Simulation summary

According to DFT (r2SCAN), interstitial H next to interstitial H in cubic Sc2O3 (Ia-3) (charge 0, C1 symmetry, local vibrational mode: the highest of 4, mainly a stretch of H-H) (remark: the structure may be metastable in r2SCAN) has a 1D anharmonic fundamental frequency along this mode of 4060 cm⁻¹, a first overtone ν02 (anharmonic) of 7882 cm⁻¹, an anharmonically corrected fundamental band position after exchange of both H for D of 2921 cm⁻¹, an anharmonic H/D frequency ratio of 1.390 and a (ν_anh − ν_harm)/ν_harm of -5.5 %.